CaCu2SiS4 (space group I-42m) (under uniaxial strain of +1.6% in the [100] direction) was studied in optPBE-vdW (remark: without LO-TO splitting), where its ω_max(Γ) equals 489 cm-1. Within DFT-r2SCAN, C49 ZrSi2 (pressure: 12 GPa) (remark: without LO-TO splitting) is found to have an ω_max(Γ) of 496 cm-1. YRh2Sn (space group I4/mmm) ([110]–[001] shear strain: +1.5%) was studied in DFT-PBEsol (remark: without LO-TO splitting), where its ω_max(Γ) equals 213 cm-1. Within rVV10, F (space group R-3m) (remark: without LO-TO splitting) is found to have an ω_max(Γ) of 905 cm-1. CdTlPSe (space group R3m) was studied in GAM (remark: without LO-TO splitting), where its ω_max(Γ) equals 250 cm-1. NaAg4Br5 (space group I4/mmm) was studied in DFT-r2SCAN (remark: without LO-TO splitting), where its ω_max(Γ) equals 168 cm-1. Rb2KTeH (space group P4/mmm) (+2% uniaxial strain along [100]) was studied in DFT-PBEsol (remark: without LO-TO splitting), where its ω_max(Γ) equals 695 cm-1. Within DFT-PBEsol, MgCd3S3Se (space group P3m1) (-1.2% biaxial strain in the (0001) plane) (remark: without LO-TO splitting) is found to have an ω_max(Γ) of 322 cm-1. TaMoVCrC2 (space group P4mm) (under uniaxial strain of -2% in the [110] direction) was studied in DFT-r2SCAN (remark: without LO-TO splitting), where its ω_max(Γ) equals 692 cm-1. Within DFT-r2SCAN, RbNaCdSnS4 (space group I-4) (remark: without LO-TO splitting) is found to have an ω_max(Γ) of 354 cm-1. TiPt2Se5Te (space group Cm) (pressure: 6 GPa) was studied in r2SCAN+D3(BJ) (remark: without LO-TO splitting), where its ω_max(Γ) equals 329 cm-1. Within DFT-PBEsol, ordered Sr0.5Ca0.5FBr (space group P-1) (remark: without LO-TO splitting) is found to have an ω_max(Γ) of 398 cm-1.